Crystal  Space group  Case  Method  Remark  Result
InAl3As4  P-43m  Ge on As's site, an ordered alloy  HSE06  not converged with the cell's size; a charge may not be stable; not checked against measurements  transition level above valence band (+1/0) 0.01 eV; transition level below conduction band (+1/0) 2.14 eV
gaseous Co(PF3)3  -  name: tris(trifluorophosphine)cobalt  binary-encounter-Bethe (BEB) theory on G0W0 levels//ωB97X-D3(BJ)  not checked against measurements  total electron-impact ionization cross section at 70 eV 20.4 Å²; total electron-impact ionization cross section at 100 eV 21.9 Å²; total electron-impact ionization cross section at 200 eV 20.1 Å²; total electron-impact ionization cross section at 500 eV 13.5 Å²; total electron-impact ionization cross section at 1000 eV 8.63 Å²
amorphous indium gallium zinc oxide with an atomic ratio of In:Ga:Zn = 1:2:1  -  O atom (bonded to 2 Ga and 1 Zn; 2.77 Å from the defect) at interstitial H (charge -1; as a hydroxyl; nearest metals Zn at 2.3 Å, Ga at 2.6 Å, In at 2.7 Å, In at 2.7 Å and In at 2.8 Å)  r2SCAN  such values missed their lab check; a learned potential made the glass; metals trap two of the electrons, and in HSE06 such forms are almost never as stable as charge +1; includes a lasting rearrangement of the glass  quadrupole coupling C_Q of ¹⁷O 4.97 MHz; field-gradient asymmetry η 0.51
wurtzite GaN  P63mc  interstitial F next to interstitial F, charge -1, Cs symmetry, local vibrational mode: the 3rd highest of 4 found about its light atoms, shared by the defect's F and F, in a phonon gap  r2SCAN  -  share of the mode's kinetic energy (on the defect's F with the longer distance to its nearest Ga) 0.41; share of the mode's kinetic energy (on the defect's F with the shorter distance to its nearest Ga) 0.32; share of the mode's kinetic energy (on a Ga 1.92 Å from the defect's F) 0.03; angle of the motion from the c axis (for the defect's F with the longer distance to its nearest Ga) 32 degrees